Computed values

a single Cu adatom on one layer of pseudomorphic Au on Ru(0001) | DFT (PBEsol) (remark: not checked against measurements; the added element's arrangement is assumed) | hopping diffusion barrier E_hop along the lowest-barrier direction 0.104 eV
single Mo adatom on clean TaC(100) | r2SCAN+rVV10 (remark: this method missed its lab check on barriers) | hopping diffusion barrier E_hop along the lowest-barrier direction 0.286 eV
single Cu adatom on Ta(110) with Co in a quarter of its top layer | RPBE (remark: not checked against measurements; the slab's magnetism may be an artefact; the added element's arrangement is assumed) | hopping diffusion barrier E_hop along the lowest-barrier direction 0.475 eV | adatom–substrate atom exchange barrier 0.817 eV
single Mo adatom on Cu(100) with In in a quarter of its top layer | RPBE (remark: not checked against measurements; the adatom is metastable, as it's lower once it enters or rearranges the surface; the adatom is partly embedded, or the surface buckles under it; functionals disagree on its spin; the added element's arrangement is assumed) | hopping diffusion barrier E_hop along the lowest-barrier direction 0.340 eV | adatom–substrate atom exchange barrier 0.168 eV
single Mn atom adsorbed on the Cl-passivated Si(100)-2×1 surface with one Cl per dimer atom | rev-vdW-DF2 (remark: the same calculation in r2SCAN+rVV10 missed its lab check on barriers; the adatom is metastable, as it's lower once it enters or rearranges the surface; it may sink or react before it hops; assumes that the spin changes freely along the path) | hopping diffusion barrier E_hop along the lowest-barrier direction 0.117 eV
a single Ru adatom on Ni(111) | r2SCAN+rVV10 (remark: this method missed its lab check on barriers) | hopping diffusion barrier E_hop along the lowest-barrier direction 0.083 eV
one tantalum atom adsorbed on the bare (001) face of β-phase Mo2N | rev-vdW-DF2 (remark: the same calculation in r2SCAN+rVV10 missed its lab check on barriers; the adatom is metastable, as it's lower once it enters or rearranges the surface) | hopping diffusion barrier E_hop along the lowest-barrier direction 0.991 eV
a single Cu adatom on Mo(110) with Ge in a quarter of its top layer | DFT (PBEsol) (remark: not checked against measurements; the added element's arrangement is assumed) | hopping diffusion barrier E_hop along the lowest-barrier direction 0.479 eV | adatom–substrate atom exchange barrier 0.745 eV
single Mo adatom on Co(0001) with Sn in a quarter of its top layer | RPBE (remark: not checked against measurements; the adatom is metastable, as it's lower once it enters or rearranges the surface; the added element's arrangement is assumed) | hopping diffusion barrier E_hop along the lowest-barrier direction 0.784 eV | adatom–substrate atom exchange barrier 1.285 eV
isolated Ru adatom on Ir(100) | r2SCAN+rVV10 (remark: this method missed its lab check on barriers) | hopping diffusion barrier E_hop along the lowest-barrier direction 1.161 eV | adatom–substrate atom exchange barrier 0.951 eV
a single Fe adatom on Ag(111) | RPBE (remark: the same calculation in r2SCAN+rVV10 missed its lab check on barriers) | hopping diffusion barrier E_hop along the lowest-barrier direction 0.072 eV
individual F adatom on a bare (100)-oriented cubic TaN substrate with structural distortion | RPBE (remark: the same calculation in r2SCAN+rVV10 missed its lab check on barriers; a soft, vacancy-free slab, unlike the real crystal) | hopping diffusion barrier E_hop along the lowest-barrier direction 0.957 eV | ΔE_hop, second easiest direction 1.162 eV
a single Cu adatom on Rh(111) with a quarter monolayer of Cl | DFT (PBEsol) (remark: not checked against measurements; the adatom is metastable, as it's lower once it enters or rearranges the surface; it may sink or react before it hops; the added element's arrangement is assumed) | hopping diffusion barrier E_hop along the lowest-barrier direction 0.397 eV
a single Al adatom on Al(110) | r2SCAN+rVV10 (remark: this method missed its lab check on barriers) | hopping diffusion barrier E_hop along the lowest-barrier direction 0.615 eV | ΔE_hop, second easiest direction 0.988 eV | adatom–substrate atom exchange barrier 0.651 eV
a single Si adatom on monolayer MoS2 | r2SCAN+rVV10 (remark: this method missed its lab check on barriers; assumes that the spin changes freely along the path; functionals disagree on its spin) | hopping diffusion barrier E_hop along the lowest-barrier direction 0.236 eV
single Mo adatom on W(110) with Cu in a quarter of its top layer | DFT (PBEsol) (remark: not checked against measurements; the added element's arrangement is assumed) | hopping diffusion barrier E_hop along the lowest-barrier direction 1.020 eV | adatom–substrate atom exchange barrier 1.004 eV
isolated Ni adatom on Ti(0001) | RPBE (remark: the same calculation in r2SCAN+rVV10 missed its lab check on barriers) | hopping diffusion barrier E_hop along the lowest-barrier direction 0.155 eV
a single Rh adatom on bare wurtzite ZnO(10-10) | HSE06//r2SCAN+rVV10 (remark: the same calculation in r2SCAN+rVV10 missed its lab check on barriers) | hopping diffusion barrier E_hop along the lowest-barrier direction 0.130 eV | ΔE_hop, second easiest direction 0.933 eV
single As adatom on clean InAs(110) | HSE06//r2SCAN+rVV10 (remark: the same calculation in r2SCAN+rVV10 missed its lab check on barriers; probably depends on the cell's size) | hopping diffusion barrier E_hop along the lowest-barrier direction 1.031 eV